Simulation summary

According to r²SCAN molecular dynamics, the recoil ejection of Si from the surface of a-SiO2 (free OH areal density 1.4 nm⁻²) (primary knock-on atom Si, 1.27 Å deeper than the outermost atom, 4 Si–O bonds to the slab, directed along the normal toward vacuum, 1.45 nm² cell, 0 K) (remark: not checked against measurements; a learned potential made the glass; from the kinematics of one elastic head-on hit from behind, so not a sputtering threshold) has a lowest helium ion kinetic energy that can impart the threshold recoil of 52.3 eV, a lowest neon ion kinetic energy that can impart the threshold recoil of 23.4 eV, a lowest argon ion kinetic energy that can impart the threshold recoil of 23.5 eV, a lowest krypton ion kinetic energy that can impart the threshold recoil of 30.3 eV, a lowest xenon ion kinetic energy that can impart the threshold recoil of 39.3 eV and an electron energy at which the maximum energy transfer T_max equals the threshold recoil energy of 237 keV.

At the r2SCAN meta-GGA level, gold diffusion by exchange with a vacancy in RhAl (space group Pm-3m) (Al sublattice, paired with V_Al, rich limits at the elemental references or the onset of spontaneous vacancy formation, other compounds not considered) (remark: this method missed its lab check; diffusion in real samples may be far faster) shows a Rh-rich activation energy for diffusion via equilibrium vacancies of 2.76 eV and an Al-rich activation energy for diffusion via equilibrium vacancies of 4.54 eV.

According to HSE06 ΔSCF on r²SCAN+rVV10 geometries, a C atom (in CH3Ga; bonded to 3 H and Ga) of the adsorbed product of the step O-H* + O-GaMe2* → (O)2GaMe* + CH4 (earlier: GaMe3 binds at O-H and loses Me as CH4) on rutile SnO2(110) bearing terminal and bridging OH at 4.7 and 4.7 nm⁻² respectively (θ = 0.78 nm⁻²) (remark: not checked against measurements; the product may have lower forms) has a ΔBE(C 1s) vs. C bonded to 3 H and Ga in GaMe3(g) of -0.48 eV.

At the harmonic transition-state theory on RPBE//rev-vdW-DF2 level, the fragmentation of adsorbed CH3NH into CH3 and NH adspecies on Al-terminated Ni2Al3(10-11) shows a log₁₀ of the forward rate constant kf (s⁻¹) at 200 °C of -9.7, a log₁₀ of the forward rate constant kf (s⁻¹) at 300 °C of -5.6, a log₁₀ of the forward rate constant kf (s⁻¹) at 400 °C of -2.6 and a log10 of the reverse reaction rate per site in s⁻¹ at unit coverages and 300 °C of -13.1.

At the r²SCAN molecular dynamics level, one impact of a neutral 50 eV Ar atom on bare MgO(100) (incident along the normal, aimed at a point 0.1 Å from the highest Mg atom, on a line that passes 0.10 Å from Mg at the top and 0.09 Å from O 2.1 Å below the top, slab at 0 K) (remark: one trajectory, not a mean) shows a final Ek(remaining atoms) at t = 326 fs of 11.93 eV, a ΔPE at the last time step (326 fs) of 11.61 eV and a cumulative energy removed by heat-bath damping at the end of the run (t = 326 fs) of 24.34 eV.

At the r²SCAN on HSE06 geometries level, a complex of a substitutional zinc impurity at the gallium site and a substitutional iron impurity at the gallium site in beta-Ga2O3 (charge +2, spin 3, on the Ga site with 4 O at a mean 1.84 Å and the Ga site with 6 O at a mean 2.00 Å, about C1 symmetry, nucleus: O with 3 Ga at 1.86 to 2.02 Å, 6.53 Å from the atom with the most spin) (remark: the ground state is unsure; in a test radical the isotropic part was over 25% off the all-electron value) shows a Fermi contact hyperfine coupling a_iso of ¹⁷O of -9.50 MHz and a ¹⁷O anisotropic HFCC A_aniso (A∥ = A_iso + 2A_aniso) of -6.82 MHz.

At the TASK on r²SCAN geometries level, bulk CdTe (F-43m) in which 3.12% of the cadmium sites are occupied by copper (impurity density 4.5×10²⁰ cm⁻³) (periodically arranged neutral impurities, cell dimensions from r2SCAN+rVV10 for the undoped crystal, no spin-orbit interaction) (remark: not checked against measurements) shows a magnetic moment per dopant atom of 0.54 Bohr magnetons, a Cu magnetic moment of 0.13 Bohr magnetons and a magnetic moment on the neighbours of Cu of 0.15 Bohr magnetons.

According to HSE06 hybrid DFT, a complex of an oxygen vacancy defect and a substitutional aluminum impurity at the germanium site in α-quartz GeO2 (most stable geometry for each charge state) (remark: it may have changed its form; not checked against measurements) has a formation energy at +2% (001) biaxial strain relative to the unstrained crystal, charge state +1, Fermi level at the valence band maximum of 63 meV.

At the HSE06 on r²SCAN geometries level, an O atom (bonded to 3 Ga; 2.76 Å from the defect) at an O vacancy (charge 0; the missing O was bonded to 3 Ga; nearest metals Ga at 1.6 Å, Ga at 1.7 Å, Ga at 2.1 Å, Zn at 2.8 Å and Ga at 3.0 Å) in amorphous gallium zinc oxide with an atomic Ga:Zn ratio of 5:1 (remark: such values missed their lab check; a learned potential made the glass) shows a NQCC C_Q for ¹⁷O of 4.22 MHz.

According to DFT (PBEsol), the band of the O-C stretch of CH3 bonded to O (one mode per cell) at the reacting site after the step MeOH → OMe* + H* (MeOH dissociates at a bond to H) on Ru(0001), with a quarter layer of O in hcp hollows (2×2) (1.0 nm² cell) (remark: not checked against measurements; the product may have lower forms) has an infrared band strength per cell for out-of-plane polarisation of 47 km/mol.

According to BEEF-vdW on rev-vdW-DF2 geometries, an ordered monolayer of the sulfonic acid C12H26O3S (R-SO3H → RSO3* + H*, R = dodecyl, H* on a surface anion) on bare tetragonal SrTiO3(001), SrO-ended (coverage 3.3 molecules nm⁻², 1 per surface cell) (remark: this kind of calculation missed its lab check; such changes were mostly too negative) has a work function shift relative to the uncoated surface, from the vacuum potential step in the absence of band bending of 1.28 eV.

According to detailed balance with unit sticking on RPBE//rev-vdW-DF2, CHCCHCHCCH* on Rh(100) (remark: the same calculation in rev-vdW-DF2 missed its lab check on binding energies) has a base-10 logarithm of the desorption rate constant in s⁻¹ at 200 °C of -29.5, a base-10 logarithm of the desorption rate constant in s⁻¹ at 300 °C of -20.7 and a base-10 logarithm of the desorption rate constant in s⁻¹ at 400 °C of -14.5.

According to ωB97M-V/SMD//B3LYP-D4, the transition state in the aqueous oxidation of the Si-Ge bond of Si(GeH3)3-GeH3 (a cluster model of SiGe) by peracetic acid with HF (3 further explicit waters, etchant at 1 mol/L, its parts already together, one-step oxidation; at this point: Si-O forms, Ge-O forms, Si-Ge breaks, O-O breaks and 3 H transfers) has a Wiberg bond order between the central Si and the leaving Ge of 0.80, an IAO partial charge of the central Si of 0.35 e, a q_IAO(leaving Ge) of 0.22 e and a Wiberg index for the partially formed Si-O bond of 0.39.

According to ωB97X-D3(BJ), the bimolecular gas-phase exchange WH3Cl3 + AlH3 → WH4Cl2 + AlH2Cl has a reacting W-Cl bond length in reactant 1 of 2.26 Å, a Mayer bond order of the reacting W-Cl bond in the first reactant of 1.15, a first reactant's Hirshfeld charge on tungsten of 0.44 e, an internuclear distance of the reacting Al–H bond in the second reactant of 1.59 Å, a MBO(Al–H) for the reacting bond in the second reactant of 0.95 and a Hirshfeld atomic charge q(Al) in the second reactant of 0.49 e.

At the HSE06 hybrid DFT level, a complex of a substitutional nitrogen impurity at the oxygen site and a substitutional nitrogen impurity at the oxygen site in HfO2 (space group Pca21) (most stable geometry for each charge state) (remark: the spin is unsure; not checked against measurements) shows a relaxation volume in charge state +2 with the Fermi level at the valence band maximum of 7.8 Å3, a relaxation volume ΔV_rel of the +2 charge state, Fermi energy at the conduction band edge of 10.6 Å3, a gradient of formation energy against tensile biaxial strain, (001) plane, charge +2, p-type limit (EF at VBM) of -105 meV/% and a dE^f/dε under [100] uniaxial tension, charge state +2, EF = EV of -28 meV/%.

According to PBE0-D3(BJ)//ωB97X-D3(BJ), the gas-phase ligand exchange Cu(acac)2 + Si2H6 → CuH(acac) + CH3C(O)CHC(CH3)OSiH2SiH3 (acac: acetylacetonate) (remark: not checked against measurements; the saddle lies below the separated products; a lower saddle may exist) has an enthalpy of activation at 298 K (doublet pathway, from separated reactants) of 76.4 kJ mol⁻¹.